Calculated properties

clean m-ZrO<sub>2</sub>(-111), surface O atom (bonded to 3 Zr, and to Zr of the adsorbate; 0.4 Å below the adsorbate-free surface's top heavy atom) beside intact adsorbed Zr(NEtMe)4, surface coverage 0.75 nm⁻² by r²SCAN+rVV10 → minimum O–Zr bond length 2.19 Å, maximum O–Zr bond length 2.35 Å, O–Zr bond length to the adsorbate 2.42 Å